Au4Sc5Tl (space group P4/mmm)
functional: DFT (r2SCAN)
net moment: 0.00 μB per atom

Ca2Ge7O16 (space group P-4b2)
functional: r²SCAN, under hydrostatic pressure
bulk modulus under hydrostatic pressure: 124 GPa

Hg2Se4Sn (space group I-4)
functional: hybrid DFT (HSE06)
calculated band gap: 1.01 eV

N2Ti3 (space group C2/m)
functional: DFT (r2SCAN)
volume: 11.2 Å³ per atom

chalcopyrite InLiTe2, neutral vacant indium site, In-rich
functional: r²SCAN+rVV10
defect formation energy: 3.42 eV

Fe9O10 (space group P-1), (120) surface
functional: r²SCAN+U+rVV10
ionization potential: 4.21 eV

HfVGa (space group I4/mmm)
functional: r²SCAN+rVV10
bulk modulus: 128 GPa

DyKO2(10-14) surface (space group R-3m), atoms: as cut
functional: HSE06, as a correction to r²SCAN+rVV10
remark: 4f levels left out
ionisation energy by HSE06: 5.51 eV
electron affinity by HSE06: -0.01 eV

Ca7Ge3O2(010) surface (space group Cmmm)
functional: DFT (r2SCAN)
adsorption energy of whole N2 in r2SCAN: -0.24 eV

Pd6SbSn(101) surface (space group P4/mmm), sites: 2
functional: RPA, on RPBE's structures
adsorption energy of H in the RPA: -0.53 eV
adsorption energy of CO in the RPA: -1.28 eV
adsorption energy of H less that of CO in the RPA: 0.75 eV

BiO2Y2 (space group I4/mmm)
functional: r²SCAN+rVV10
volume: 20.0 Å³ per atom

B3FeMn(131) surface (space group Cmcm)
functional: DFT (r2SCAN)
adsorption energy of whole H2O in r2SCAN: -0.56 eV